First-principles data

orthorhombic Ca₂CdSbBi [Cmc2₁] by MACE-MPA-0 (machine-learned potential) → shear modulus (Hill average) 20.29 GPa, Young's modulus (Hill average) 51.08 GPa, Poisson's ratio (Hill average) 0.259, longitudinal speed of sound in a polycrystal 3.315 km/s, transverse speed of sound in a polycrystal 1.890 km/s, elastic Debye temperature 199.9 K
rhombohedral Pb₂ZnSnS₄ [R3̄m] by r2SCAN → calculated band gap 0.16 eV
monoclinic Ti₂PdNiSi₄ [Pm], -2.4% uniaxial strain parallel to [010] by r2SCAN → density of states within about 0.2 eV of the Fermi level 0.368 states/eV per atom, energy relative to the unstrained cell 2.538 meV/atom, uniaxial stress, positive in tension -1.433 GPa
cubic ScOs₂ [Fd3̄m] by PBEsol → density of states within about 0.2 eV of the Fermi level 0.970 states/eV per atom, shear modulus (Hill average) 48.87 GPa, Young's modulus (Hill average) 137.7 GPa, elastic constant C11 275.8 GPa, elastic constant C12 238.9 GPa, elastic constant C44 91.59 GPa
tetragonal HfMn₂Zn₃ [P4/mmm] by r2SCAN (remark: not the ground state) → net moment 1.23 μB/atom
Ta2MoGe2Si4 [C2], at 3 GPa by r2SCAN → density of states within about 0.2 eV of the Fermi level 0.288 states/eV per atom
Cs2YbBrCl3 [Cmme] by MACE-MPA-0 (machine-learned potential) → energy of formation -2.29 eV/atom
BaCaCu8P4 [C2/m], +1.5% biaxial strain in the (100) plane by HSE06 → calculated band gap 0.00 eV
rhombohedral Hf₂CrMn₃ [R3̄m], (101̄0) biaxial strain, ε_∥ = +2.4%, ε_⊥ = 0 by PBEsol (remark: doubtful) → density of states within about 0.2 eV of the Fermi level 0.969 states/eV per atom, spin polarisation near the Fermi level 37.04 %, largest spin moment on one atom 1.127 μB, energy relative to the unstrained cell 21.15 meV/atom, mean in-plane stress, positive in tension 9.818 GPa
orthorhombic NbRh₅ [Cmmm], (010)-plane biaxial strain: -2.4% by PBEsol → volume 13.7 Å³/atom
monoclinic MnGeO₄ [C2/m] by MS0 → largest spin moment on one atom 2.784 μB
C12Cl8N4S2 [C2/m] by rVV10 (remark: doubtful: the gap is so narrow that the bands may be crossed or inverted) → calculated band gap 0.05 eV
Ba2GeS3 [C2/c], on the lattice of Sr2GeS3 by BLYP → calculated smallest direct gap 2.403 eV
tetragonal CrRh₂In [I4/mmm] by LDA → volume 14.3 Å³/atom
hexagonal NbMoCo₆ [P6̄m2] by MACE-MPA-0 (machine-learned potential) (remark: without LO-TO splitting) → top optical phonon 257 cm-1
Pb3Sc4O9 [R3] by HLE16 → hole mass (harmonic mean over directions) 2.741 m_e